[r²SCAN] Ba2SrPb2Nb4O15 (P3m1, No. 156) (remark: doubtful: the cell and its end members may not have kept one structure): energy of mixing from Ba3Pb2Nb4O15 and Sr3Pb2Nb4O15 in the P3m1 structure = -1.406 meV/atom